crystal, space group, case, method, remark, result, lab value
Ta2CrIr, P4/mmm, -1.2% biaxial strain in the (001) plane, hybrid DFT (HSE06), without LO-TO splitting, highest Γ-point phonon frequency 299 cm^-1, -
Cs6Te2SeS, P3, -, hybrid DFT (HSE06), -, heat of formation -1.11 eV/atom, -
Y3Fe2Cd, P4/mmm, on the lattice of Y3Fe2Zn, PET-OMat-S (machine-learned potential), without LO-TO splitting, highest Γ-point phonon frequency 199 cm^-1, -
PbPdF₆, #148, -, r2SCAN+rVV10, -, heat of formation -1.94 eV/atom, -
Mg₂Sr₃BaAsP₃, #8, -, DFT (PBEsol), -, m_e* 0.40 m₀, -
ZrSnI₅Cl, #1, -, hybrid DFT (HSE06), -, bulk modulus B_0 9 GPa, -
Au₂CuPt₆La₃, #12, -, DFT (r2SCAN), -, longitudinal acoustic velocity (polycrystalline average) 3.239 km/s; transverse elastic wave velocity in the polycrystal 1.066 km/s; Debye temperature (elastic) 134.8 K, -
V₂CaBa₂O₈, #166, -, DFT (PBEsol), without LO-TO splitting, highest Γ-point phonon frequency 925 cm^-1, -
orthorhombic ZnSiN2, Pna21, +0.5% biaxial strain in the (001) plane, r2SCAN+D3(BJ), -, E_strained − E_unstrained 0.769 meV per atom; average of the two in-plane principal stresses (tension taken as positive) 2.405 GPa, -
GaIn₃, #221, -, PET-OMAD-S (machine-learned potential), without LO-TO splitting, highest Γ-point phonon frequency 116 cm^-1, -
AlMoV₄, #123, -, MACE-MPA-0 (machine-learned potential), -, modulus of rigidity (Hill average) 32.52 GPa; Hill-averaged Young's modulus 91.96 GPa; C11 273.4 GPa; C12 132.0 GPa; C13 139.4 GPa; C33 235.8 GPa, -
InGa2Al3As4Sb2, Cm, "+3% uniaxial strain along [100], other dimensions held", PET-OMAD-S (machine-learned potential), -, lowest zone-center optical phonon frequency (negative if imaginary) 39.18 cm^-1, -
CrV₃Mo₂Nb₂C₄, #107, -, SevenNet-0 (machine-learned potential), -, volume per atom 11.6 Å^3/atom, -
Hg₂CdMgSe₄, #121, "ε_[100] = -0.8%, uniaxial", PBE0, -, computed min. direct gap 1.684 eV; E_strained − E_unstrained 0.150 meV per atom; applied uniaxial stress (σ > 0 for tension) -0.209 GPa, -
1T-MnSe₂, -, ε_biax = +0.75% in the (0001) plane, rVV10, -, magnetic moment 0.98 Bohr magnetons per atom, "MnSe2 (P-3m1): saturation moment per atom 1.3 μB (monolayer, film, approximate, MBE-grown on GaSe-seeded GaAs)"
PdPtCo₂Si₂, #99, "ε_[110] = +1.5%, uniaxial", PET-OMat-S (machine-learned potential), -, E_strained − E_unstrained 1.728 meV per atom; applied uniaxial stress (σ > 0 for tension) 2.858 GPa, -
AlAu₂, #36, -, r2SCAN+SOC, -, heat of formation -0.33 eV/atom, AlAu2 (γ): formation enthalpy -104.7 kJ/mol
MgLaGe2, P4/mmm, -, DFT (PBEsol), -, heat of formation -0.52 eV/atom, -
ReLaSi₂, #63, at the lattice parameters of LaMnSi₂, DFT (r2SCAN), -, density of states N(E) averaged over approximately E_F ± 0.2 eV 0.521 states/eV per atom, -
Cd₂CaCs₂S₄, #12, +2.4% axial strain along [100] at fixed cross-section, DFT (r2SCAN), -, lowest zone-center optical phonon frequency (negative if imaginary) 38.89 cm^-1; mean high-frequency relative permittivity 4.193; direction-averaged n(0) 2.048, -
NbScMg₂O₆, #12, -, r2SCAN+D3(BJ), doubtful, m_e* 0.94 m₀, -
Sr2TaO4, I4/mmm, at 2 GPa, hybrid DFT (HSE06), -, volume per atom 14.3 Å^3/atom, -
Pb₅Sn₃O₁₂, #1, ε_biax = +0.5% in the (001) plane, DFT (PBEsol), without LO-TO splitting, highest Γ-point phonon frequency 599 cm^-1, -
Ir₃WO₈, #148, -, DFT (PBEsol), -, heat of formation -1.12 eV/atom, -
ZrCoZn, Cmcm, -, DFT (PBEsol), -, density of states N(E) averaged over approximately E_F ± 0.2 eV 0.588 states/eV per atom, -
CNH₆F, #160, ε_biax = +0.5% in the (0001) plane, HSE06+D3, without LO-TO splitting, highest Γ-point phonon frequency 3158 cm^-1, -
BaSiP₂O₈, #12, -, r2SCAN+D4, doubtful, harmonic mean of the directional hole effective masses 2.136 m₀, -
AlCd₂AgTe₄, #121, at p = 1.5 GPa, DFT (PBEsol), -, volume per atom 31.1 Å^3/atom, -
Ti₂TaN₃, #186, at the lattice parameters of TaW₂N₃, DFT (PBEsol), -, magnetic moment 0.15 Bohr magnetons per atom, -
YPb2, Cmcm, -1.5% biaxial strain in the (100) plane, DFT (r2SCAN), -, computed band-gap energy 0.00 eV, -
Cu₁₀RhPt, #12, -, DFT (PBEsol), -, heat of formation -0.03 eV/atom, -
wolframite-type VInO₄, #13, ε_biax = -1.5% in the (100) plane, DFT (PBEsol), -, lowest zone-center optical phonon frequency (negative if imaginary) 71.97 cm^-1; mean high-frequency relative permittivity 6.882; direction-averaged n(0) 2.623, -